Within DFT-r2SCAN, Ba5SrCa5 in No. 187 is found to have a nearest neighbours (Ba–Ca) of 3.65 Å, a nearest neighbours (Ca–Ca) of 3.65 Å and a nearest neighbours (Ba–Sr) of 4.27 Å. Within DFT-r2SCAN, Nb3Mn8In in No. 8 is found to have an elastic constant (C11) of 204 GPa, an elastic constant (C12) of 18.9 GPa, an elastic constant (C13) of 45.2 GPa, an elastic constant (C22) of 196 GPa, an elastic constant (C23) of 21.2 GPa and an elastic constant (C33) of 223 GPa. Within DFT-r2SCAN, Li3Dy2HoSe6 in No. 12 is found to have a volume of 23 Å³ per atom. PbB2Cl8 in No. 15 was studied in r2SCAN+rVV10, where its nearest neighbours (B–Cl) equals 1.79 Å and its nearest neighbours (Pb–Cl) equals 2.93 Å. SrLa2ThN4 in Fmm2 was studied in DFT-r2SCAN, where its mean Bader charge (Sr) equals 1.43 e, its mean Bader charge (La) equals 1.82 e, its mean Bader charge (Th) equals 2.29 e and its mean Bader charge (N) equals -1.84 e. Within DFT-r2SCAN, BiPtSbO6 in No. 163 is found to have a quadrupole coupling size (Sb) of 92.7 MHz, a highest NQR line (Sb) of 27.8 MHz, a field gradient Vzz (O) of -12.8 ×10²¹ V/m², a field gradient's asymmetry (O) of 0.39, a quadrupole coupling size (O) of 7.95 MHz and a highest NQR line (O) of 2.32 MHz. Within DFT-r2SCAN, wurtzite BeSe in P63mc is found to have a distance to the next valence band of 0.00 eV. TaWS4 in No. 6 was studied in r2SCAN+rVV10, where its shear modulus equals 39.1 GPa, its Young's modulus equals 96.0 GPa, its Poisson ratio equals 0.23, its density equals 7.31 g/cm³, its hydrostatic bulk modulus equals 42.1 GPa and its universal anisotropy index equals 5.9. CsK2PuO5 in No. 71 was studied in DFT-HSE06, where its calculated band gap equals 3.2 eV. Within r2SCAN+rVV10, Rb3K2NaBr6 in No. 12 is found to have a formation energy of -1.9 eV per atom. Within DFT-r2SCAN, SrCoCuGe2 in I-4m2 is found to have a states at the Fermi level per eV per atom of its element (Sr 4d) of 0.31, a states at the Fermi level per eV per atom of its element (Co 3d) of 1.07, a states at the Fermi level per eV per atom of its element (Cu 3d) of 0.12, a states at the Fermi level per eV per atom of its element (Ge 4s) of 0.032 and a states at the Fermi level per eV per atom of its element (Ge 4p) of 0.31. Pd6BiSb in No. 123 was studied in DFT-r2SCAN, where its volume equals 17 Å³ per atom. Within r2SCAN+U, wolframite-type iron(III) niobate is found to have an elastic constant (C46) of 8.0 GPa. Ca2CdSb2 in No. 62 was studied in DFT-HSE06, where its calculated band gap equals 0.8 eV. Within DFT-r2SCAN, ZrTaAs in No. 139 is found to have a permittivity at 633 nm (ε1) of 4.7 and a permittivity at 633 nm (ε2) of 22. YNiAl in No. 57 was studied in DFT-r2SCAN, where its volume equals 18 Å³ per atom.